| Formula | Symmetry | System | Theory | Remark | Result | experiment |
|---|---|---|---|---|---|---|
| Sn4Au | I41/a | - | TM | - | near-Fermi-level density of states (DOS, window half-width ≈ 0.2 eV) 0.488 states/eV per atom; relative total energy (Ccce phase taken as zero) 42.60 meV/atom | - |
| ZnSnPbSe3 | I4mm | - | MS-PBEl | - | calculated bandgap 0.00 eV | - |
| Sn2Ga3 | R-3m | - | BLYP | - | near-Fermi-level density of states (DOS, window half-width ≈ 0.2 eV) 0.450 states/eV per atom | - |
| ZnNiCo2Mg4 | R-3m | - | DFT (PBEsol) | without LO-TO splitting | highest optical phonon frequency at Γ 317 1/cm | - |
| Pd5As | C2/m | - | HSE06 hybrid DFT | - | calculated bandgap 0.00 eV | Pd5As (complex): band gap = 0 eV (a metal, no gap) |
| V4C2InSn | P-6m2 | - | SCAN+rVV10 | doubtful: it includes the strain energy of another functional's geometry | enthalpy of formation -0.44 eV per atom | - |
| AsSeI | C2/m | - | DFT-LDA | - | me* 0.24 m0 | - |
| Pd2Te3 | R-3 | - | PET-OMAD-S (machine-learned potential) | - | atomic volume 23.5 Å^3/atom | - |
| TaRb2FrTe4 | I-42m | ordered variant in I222 | r2SCAN meta-GGA | - | relative energy vs. I-42m ordering -0.001 meV/atom | - |
| Cu3AsSeS3 | Ama2 | - | r2SCAN meta-GGA | - | near-Fermi-level density of states (DOS, window half-width ≈ 0.4 eV) 0.220 states/eV per atom; relative energy vs. Cm ordering 3.277 meV/atom | - |
| Cu2AgMn | R-3m | under 15 GPa | r2SCAN meta-GGA | - | near-Fermi-level density of states (DOS, window half-width ≈ 0.4 eV) 0.315 states/eV per atom; maximum local spin moment 3.954 μB | - |
| GaV2Si | P63/mmc | - | PET-OMAD-S (machine-learned potential) | - | c44 144.8 GPa; ν_VRH 0.267; vL (polycrystal) 6.291 km/s; transverse elastic wave velocity in the polycrystal 3.548 km/s; elastic Debye temperature θD 480.1 K | - |
| ZnMgO2 | Cm | (001) biaxial strain, ε = -0.8% | r2SCAN meta-GGA | - | me* 0.30 m0 | - |
| Ag2Te2S | C2/m | - | r2SCAN meta-GGA | - | a 17.36 angstrom; cell length b 4.324 angstrom; lattice parameter c 7.279 angstrom; density 6.115 g/cm3; mean nearest-neighbor separation 2.561 angstrom; angle between the a and c axes of the conventional cell 90.92 ° | - |
| AlHf5 | P-62m | - | OFR2 | - | atomic volume 20.7 Å^3/atom | - |
| Ge4SiC5 | Cm | - | WC | - | near-Fermi-level density of states (DOS, window half-width ≈ 0.2 eV) 0.119 states/eV per atom | - |